Calculated properties

wurtzite AlN, Y–Zn defect pair (Y_Al–Zn_Al), charge 0, spin 1/2, about Cs symmetry, nucleus: N with 3 Al at 1.85 to 1.87 Å and 1 Zn at 1.97 Å, 3.08 Å from the atom with the most spin, mean of 2 alike; HSE06 hybrid DFT; principal ¹⁴N hyperfine value (smallest in size): -0.20 MHz; principal ¹⁴N hyperfine value (middle in size): -0.27 MHz; principal ¹⁴N hyperfine value (largest in size): 10.9 MHz; core-polarization part of the isotropic ¹⁴N hyperfine coupling: -3.60 MHz